Compound, Symmetry, Theory, Result
Y2FeAl3, R-3m, DFT (r2SCAN), average net Bader charge per Y atom 1.43 e; average net Bader charge per Fe atom -1.07 e; average net Bader charge per Al atom -0.59 e
P2SbSe6Tl, No. 4, r2SCAN+rVV10, average net Bader charge per Tl atom 0.61 e; average net Bader charge per Sb atom 1.05 e; average net Bader charge per P atom 0.41 e; average net Bader charge per Se atom -0.41 e
V2Pd3Pt, Pmm2, DFT (r2SCAN), average net Bader charge per V atom 1.19 e; average net Bader charge per Pd atom -0.52 e; average net Bader charge per Pt atom -0.83 e
Ge2In3MnY3, No. 189, DFT (r2SCAN), average net Bader charge per Y atom 1.57 e; average net Bader charge per Mn atom -0.25 e; average net Bader charge per In atom -0.44 e; average net Bader charge per Ge atom -1.58 e
IrPt9Rh2, No. 123, DFT (r2SCAN), average net Bader charge per Rh atom 0.26 e; average net Bader charge per Ir atom 0.15 e; average net Bader charge per Pt atom -0.07 e
ZrTa(PO4)3, R3c, DFT (r2SCAN), average net Bader charge per Zr atom 2.84 e; average net Bader charge per Ta atom 3.18 e; average net Bader charge per P atom 3.93 e; average net Bader charge per O atom -1.48 e
CuMnP2Se6, No. 5, r2SCAN+rVV10, average net Bader charge per Cu atom 0.56 e; average net Bader charge per Mn atom 1.17 e; average net Bader charge per P atom 0.41 e; average net Bader charge per Se atom -0.42 e
BrLa2S5Sb, No. 62, DFT (r2SCAN), average net Bader charge per La atom 1.97 e; average net Bader charge per Sb atom 1.22 e; average net Bader charge per S atom -0.89 e; average net Bader charge per Br atom -0.70 e
Mg2Co5ZnB2, P4/mbm, DFT (r2SCAN), average net Bader charge per Mg atom 1.61 e; average net Bader charge per Co atom -0.41 e; average net Bader charge per Zn atom -0.09 e; average net Bader charge per B atom -0.53 e
AgNaTe3Zr, No. 11, r2SCAN+rVV10, average net Bader charge per Na atom 0.86 e; average net Bader charge per Ag atom -0.01 e; average net Bader charge per Zr atom 1.80 e; average net Bader charge per Te atom -0.89 e
Nb3Pd2Rh3, No. 71, DFT (r2SCAN), average net Bader charge per Nb atom 1.18 e; average net Bader charge per Rh atom -0.84 e; average net Bader charge per Pd atom -0.51 e
Ba2InWO6, I4/mmm, r2SCAN+U, average net Bader charge per Ba atom 1.59 e; average net Bader charge per In atom 2.01 e; average net Bader charge per W atom 2.85 e; average net Bader charge per O atom -1.34 e